Calculated properties

Within PBE0@PBE, InGaSe<sub>2</sub> (R3m) (-2.4% equibiaxial strain in (0001)) is found to have a computed direct band gap of 2.021 eV. Within DFT (LDA), PbCd<sub>3</sub>Te<sub>4</sub> (R3m) is found to have a computed direct band gap of 0.949 eV. Be<sub>3</sub>HgO<sub>4</sub> (I-42m) was studied in PBE+D3(BJ), where its computed direct band gap equals 1.813 eV. MgGeO<sub>2</sub> (P4/nmm) was studied in DFT (LDA), where its computed direct band gap equals 2.008 eV. Within DFT-PBEsol, Ag2TaNbO6 (R-3) is found to have a computed direct band gap of 1.523 eV. Within DFT-HSE06, Si2SnGe (P-4m2) is found to have a computed direct band gap of 0.870 eV. Cd<sub>2</sub>SeTe (P3m1) (-3% [1-100] uniaxial strain, lateral dimensions fixed) was studied in DFT-HSE06, where its computed direct band gap equals 0.740 eV. AlTaO4 (Cmc21) was studied in HSE06@PBE, where its computed direct band gap equals 5.029 eV.